Computed values

DFT-r2SCAN predicts that the (0001) face of Pd₃Ag intermetallic (P6₃/mmc, #194) (4.6 Å thick) has a workfunction of 5.05 eV.
DFT-PBEsol predicts that the (101̄0) face of V₃Mo₂Cr₄ intermetallic (P3̄m1, #164) (7.2 Å thick) has a workfunction of 4.14 eV.
DFT-PBEsol gives the (101) surface of BaCo2Si2 (I4/mmm) (11.1 Å film) a workfunction of 4.12 eV.
DFT (LDA) predicts that the (100) face of GeS₅Sc₅ (C2/m, #12) (11.0 Å thick) has a workfunction of 3.93 eV.
DFT-r2SCAN gives the (010) face of La₃NiPt₂Sn₂Zn (Amm2, #38) (19.4 Å thick) a workfunction of 2.60 eV.
r2SCAN+rVV10 gives the (10-10) surface of ScCo2 (P63/mmc) (12.4 Å film) a workfunction of 3.50 eV.
MVS gives the (001) face of V₄Pd₅ intermetallic (I4/mmm, #139) (7.4 Å thick) a workfunction of 4.32 eV.
DFT-HSE06 gives the (010) face of Ti₂Pt₃ intermetallic (Cmcm, #63) (4.7 Å thick) (remark: doubtful) a workfunction of 4.57 eV.
DFT (LDA) predicts that the (111) face of titanium tin oxide (Ti₆Sn₂O) (Fm3̄m, #225) (14.3 Å thick) has a workfunction of 4.11 eV.
DFT-PBEsol predicts that the (101̄0) face of TaIrRh intermetallic (P6₃/mmc, #194) (3.8 Å thick) has a workfunction of 4.27 eV.
r2SCAN+rVV10 gives the (010) face of Fe₃Pt₂Ni intermetallic (C2/m, #12) (7.9 Å thick) a workfunction of 4.46 eV.
DFT-PBEsol gives the (001) face of Ti₅Co₆Ni intermetallic (Immm, #71) (11.8 Å thick) a workfunction of 4.48 eV.
DFT-r2SCAN gives the (101) face of Zr₃RuFe₂ intermetallic (P4/mmm, #123) (9.0 Å thick) (remark: doubtful) a workfunction of 3.54 eV.
DFT-PBEsol gives a thin (110)-oriented layer of MgYAuAg intermetallic (≈7 Å thick, Ag → Hg substitution at the outermost Ag sites) a workfunction of 3.60 eV.
DFT-r2SCAN predicts that the (110) face of La₃Cu intermetallic (P4/mmm, #123) (12.8 Å thick) has a workfunction of 2.72 eV.
MS0 gives a thin (001)-oriented layer of NiAu intermetallic (≈14 Å thick, Au → Ag substitution at the outermost Au sites) (remark: doubtful) a workfunction of 4.23 eV.